Computed values

With r2SCAN+rVV10, we obtain for interstitial Ru in ZnTe in F-43m (remark: the spin is unsure; a lower state may be missing) a number of unpaired spins in charge state +2 of 0.0, a number of unpaired spins in charge state 0 of 2, a number of unpaired spins in charge state -2 of 0.0 and a Ru site-projected magnetic moment inside the PAW augmentation sphere, defect charge 0 of 1.71 μ_B.

Calculations on substitutional arsenic on the aluminum site in Al$_{3}$N$_{4}$Y in Cm (atomically ordered alloy, substitution at the 2a Wyckoff site, 4 neighbouring N atoms, average site–N distance 1.96 Å) with r²SCAN yield a number of unpaired spins in charge state +2 of 0.0, a number of unpaired spins in charge state 0 of 0.0, a number of unpaired spins in charge state -2 of 0.0, a number of unpaired spins in charge state -3 of 1 and an As site-projected magnetic moment inside the PAW augmentation sphere, defect charge -3 of 0.27 μ_B.

Calculations on substitutional rhenium on the tantalum site in B-tantala in C2/c with r²SCAN (remark: the spin is unsure) yield a number of unpaired spins in charge state +2 of 0.0, a number of unpaired spins in charge state +1 of 1, a number of unpaired spins in charge state 0 of 2, a number of unpaired spins in charge state -1 of 3, a number of unpaired spins in charge state -2 of 2 and a number of unpaired spins in charge state -3 of 1.

With r²SCAN, we obtain for the aluminum interstitial in polar orthorhombic zirconium dioxide (remark: the spin is unsure; a lower state may be missing) a number of unpaired spins in charge state +3 of 0.0, a number of unpaired spins in charge state +1 of 0.0, a number of unpaired spins in charge state 0 of 1, a number of unpaired spins in charge state -1 of 0.0 and an Al site-projected magnetic moment inside the PAW augmentation sphere, defect charge 0 of 0.00 μ_B.

With r2SCAN+rVV10, we obtain for the boron interstitial in alpha-germanium monotelluride in R3m (remark: the spin is unsure; a lower state may be missing) a number of unpaired spins in charge state +3 of 0.0, a number of unpaired spins in charge state +1 of 0.0, a number of unpaired spins in charge state 0 of 1, a number of unpaired spins in charge state -2 of 1 and a number of unpaired spins in charge state -3 of 0.0.

With r2SCAN+rVV10, we obtain for substitutional carbon on the selenium site in hexagonal cadmium selenide (remark: the spin is unsure) a number of unpaired spins in charge state +3 of 1, a number of unpaired spins in charge state 0 of 2, a number of unpaired spins in charge state -1 of 1, a number of unpaired spins in charge state -2 of 0.0, a C site-projected magnetic moment inside the PAW augmentation sphere, defect charge +3 of 0.22 μ_B and a C site-projected magnetic moment inside the PAW augmentation sphere, defect charge 0 of 0.65 μ_B.

Calculations on substitutional tin on the phosphorus site in cubic boron phosphide with r²SCAN yield a number of unpaired spins in charge state 0 of 1, a number of unpaired spins in charge state -1 of 0.0 and a Sn site-projected magnetic moment inside the PAW augmentation sphere, defect charge 0 of 0.12 μ_B.

Calculations on substitutional potassium on the carbon site in 4H-silicon carbide in P6$_{3}$mc (Wyckoff 2b site, 4-fold coordinated by Si, mean neighbour distance 1.88 Å) with r²SCAN (remark: a lower state may be missing; the spin is unsure) yield a number of unpaired spins in charge state +5 of 0.0, a number of unpaired spins in charge state +4 of 1, a number of unpaired spins in charge state +2 of 1, a number of unpaired spins in charge state +1 of 2, a number of unpaired spins in charge state -1 of 2 and a K site-projected magnetic moment inside the PAW augmentation sphere, defect charge +4 of 0.04 μ_B.